Computed values

formula	space group	case	method	remark	result
ZrTi2TaN4	P2/m, #10	Pb atom occupying a Zr lattice site, on 1 of 4 sublattice sites	r2SCAN meta-GGA	-	cell length a 5.390 Å; unit-cell parameter b 3.109 Å; c-axis lattice parameter 5.416 Å; average distance from the dopant site to its 6 nearest neighbors 2.390 Å; atomic volume change ΔΩ/Ω_0 2.876 %
ScNi5	P6/mmm, #191	-	vdW-DF-cx	-	density of states N(E) averaged over approximately E_F ± 0.4 eV 1.201 states/eV per atom; DOS spin polarization near E_F -21.40 %; highest spin magnetic moment among all atomic sites 0.304 Bohr magnetons
Ta	Im-3m	Sc substituting for Ta, 1 in 32	r²SCAN+SOC	-	density of states N(E) averaged over approximately E_F ± 0.4 eV 1.304 states/eV per atom
ZnAl	P4/nmm, #129	-	HISS	-	calculated energy band gap 0.00 eV
CuSnSbSe3	P21/m	-	DFT (PBEsol)	without LO-TO splitting	ω_max(Γ) 175 cm-1
CaAuBiSe3	P21/m	(010) surface, 8.1 Å film	HSEsol	-	ionization potential 5.52 eV
Au8Ag3	-	(100) film, about 13 Å thick ({510} on the underlying cubic axes), with Hg for the outermost Au	HSE06 hybrid DFT	-	work function φ 4.50 eV
Co2AlSi2	P-3m1, #164	-	DFT-LDA	-	density of states N(E) averaged over approximately E_F ± 0.4 eV 0.333 states/eV per atom